{"compound": "Zr2Ni12Si7", "space_group": "P-3", "method": "PBEsol", "enthalpy of formation [eV atom⁻¹]": -0.72}